compound; case; theory; remark; result
amorphous indium gallium zinc oxide with an atomic ratio of In:Ga:Zn = 2:3:1; "Ga atom (neighbours O at 1.79, 1.82, 1.88 and 1.96 Å; nearest metal In at 2.93 Å; 3.06 Å from the defect) at an O vacancy (charge +2; the missing O was bonded to 1 In, 1 Ga and 1 Zn; nearest metals In at 2.8 Å, Zn at 2.9 Å, Ga at 3.1 Å, In at 3.3 Å and Ga at 3.5 Å)"; LAK on r2SCAN geometries; "such values missed their lab check; a learned potential made the glass; includes a lasting rearrangement of the glass"; "⁷¹Ga QCC (C_Q) 28.7 MHz; electric field gradient asymmetry parameter 0.87"
low-density amorphous InGaZnO4 (5.24 g/cm³); "Ga atom (bonded to 4 O; 2.94 Å from the defect) at interstitial H (charge -1; as H on metal; nearest metals In at 1.8 Å, Zn at 2.7 Å, Zn at 2.7 Å, Ga at 2.9 Å and Ga at 3.3 Å)"; HSE06 on r2SCAN geometries; "such values missed their lab check; a learned potential made the glass; usually not the lowest form at this charge"; ⁷¹Ga QCC (C_Q) 20.2 MHz